First-principles data

According to SevenNet-0 (machine-learned potential), Ni5Mn2Sb (space group I4/mmm) (remark: doubtful: it relaxed to a cell whose proportions differ from the given one's by over 8%) has a formation energy of -0.09 eV per atom. At the MACE-MPA-0 (machine-learned potential) level, B₂O₃-II shows a formation energy of -2.53 eV per atom. As measured, B2O3 (amorphous) has a formation enthalpy of -1254.5 kJ/mol (298 K). According to GW (G₀W₀@PBEsol), AlNbF₈ (space group Amm2, orthorhombic) has a reflectance at 589 nm of 2.949 %, a refractive index at 589 nm of 1.415, an extinction coefficient at 589 nm of 0.000, a refractive index at 193 nm of 1.476 and an extinction coefficient at 193 nm of 0.000. At the GGA-PBEsol level, TiNbGe₂Si₂ (space group C2, monoclinic) (-2.4% [010] uniaxial strain, lateral dimensions fixed) shows a density of states within about 0.2 eV of the Fermi level of 0.270 states/eV per atom, an energy relative to the unstrained cell of 8.915 meV/atom and a uniaxial stress, positive in tension of -7.936 GPa. At the mBJ level, Ba₃As₂S₈ (space group P3̄m1, trigonal) (biaxially strained by -0.75% in the (0001) plane) shows an onset of strong absorption (10 per μm) of 3.702 eV, a reflectance at 589 nm of 16.38 %, a refractive index at 589 nm of 2.360, an extinction coefficient at 589 nm of 0.000, a refractive index at 193 nm of 2.707 and an extinction coefficient at 193 nm of 1.706. At the r²SCAN level, cubic NiP₂ (space group Pa3̄, cubic) shows a formation energy of -0.42 eV per atom. Experimentally, NiP2 (C2/c) has a formation enthalpy of -40 kcal/mol (298 K). According to PET-MAD-S 1.6 (machine-learned potential), K₂SiH₆ (space group Fm3̄m, cubic) has a volume of 12.9 Å³ per atom. At the SevenNet-0 (machine-learned potential) level, GdNbO4 (space group C2/c) (+1% biaxial strain in the (001) plane) shows an energy relative to the unstrained cell of 1.018 meV/atom and a mean in-plane stress, positive in tension of 1.170 GPa. According to r2SCAN+D3(BJ), 1T-Gd2CCl2 (space group P-3m1) has a formation energy of -1.77 eV per atom. According to SCAN, InAl3Te4 (space group P63mc) (remark: doubtful: it includes the strain energy of another functional's geometry) has a formation energy of -0.41 eV per atom. At the PBEsol+DMFT level, PdZnO₂ (space group R3̄m, rhombohedral) (strained +5.4% in shear between [11̄00] and [0001]) shows a largest lasting moment of a d shell in the paramagnet of 0.081 μB, a largest instantaneous moment of a d shell of 0.944 μB and a mass enhancement of the quasiparticles of 1.075. At the LDA level, BaPt₃Cu₂ (space group P6/mmm, hexagonal) (under uniaxial strain of +2.4% in the [0001] direction) shows a density of states within about 0.2 eV of the Fermi level of 0.432 states/eV per atom, an energy relative to the unstrained cell of 5.554 meV/atom and a uniaxial stress, positive in tension of 4.723 GPa. At the r2SCAN+rVV10 level, TaVTi₂Se₈ (space group P1̄, triclinic) shows a volume of 22.0 Å³ per atom. According to GGA-PBEsol, YFe₂Al₂ (space group I4/mmm, tetragonal) has a lowest optical phonon at the zone centre (negative if imaginary) of 132.3 cm⁻¹. At the HSE06+D3 level, C6H6Se4 (space group P21) (at 1.5 GPa) shows a calculated smallest direct gap of 1.594 eV. According to r²SCAN, Pb₂SiO₄ (space group Pnma, orthorhombic) (at 7.5 gigapascals) has a longest distance from O to its first shell of neighbours of 1.640 Å and a change in volume of -10.62 %. At the HSE12 level, Rh₅RuAl₆ (space group Cmmm, orthorhombic) shows a density of states within about 0.4 eV of the Fermi level of 0.097 states/eV per atom. According to HSE, SnGeSeTe (space group P21/m) has a calculated band gap of 0.71 eV. According to r2SCAN+rVV10, HfMnSb (space group P4/nmm) (on the lattice of TiMnSb) has a density of states within about 0.2 eV of the Fermi level of 0.535 states/eV per atom. According to MS-B86bl, Sc3GaAl4N8 (space group Cm) (+2% biaxial strain in the (010) plane) has a calculated smallest direct gap of 3.429 eV. At the vdW-DF2 level, Mg6Te5Se (space group C2/m) shows a volume of 27.5 Å³ per atom. According to r2SCAN0, CsKNaAs (space group P3̄m1, trigonal) has a calculated smallest direct gap of 1.713 eV. At the HSE level, Ca₃Al₂O₆ (space group I4/mmm, tetragonal) shows a lattice constant a of 3.653 Å, a lattice constant c of 18.91 Å, a density of 3.555 g/cm³ and a mean distance to the nearest neighbour of 1.957 Å. In experiments on Ca3Al2O6 (cubic, Pa-3), the density is 3.06 g/cm³. According to SCAN, Sr₃Al₃Ge₂TaO₁₄ (space group P321, trigonal) has an electron effective mass of 0.47 electron masses.